Calculations on the (10-10) surface of Ca3SbN in P63/mmc with r2SCAN yield an ionization energy of 2.91 eV.
With r2SCAN, we obtain for an AlGa2InO6(100) slab in P2_1/m, No. 11 an ionization energy of 6.79 eV.
With r2SCAN+rVV10, we obtain for a MgScO4B(210) slab in Pnma, No. 62 an ionization energy of 6.49 eV.
With r2SCAN, we obtain for a SiB4O8(100) slab in I-4, No. 82 an ionization energy of 8.20 eV.
Calculations on the (100) surface of Ni(BF4)F in P4/n with r2SCAN+U+rVV10 yield an ionization energy of 8.47 eV.
Calculations on the (100) surface of Na2GeO3 in Cmc21 with PBEsol yield an ionization energy of 4.89 eV.
With r2SCAN, we obtain for the (100) surface of Li2MgMn3O8 in P4332 an ionization energy of 5.54 eV.
With r2SCAN+rVV10, we obtain for the (001) surface of Cs2Pd3Te4 in Fmmm an ionization energy of 3.51 eV.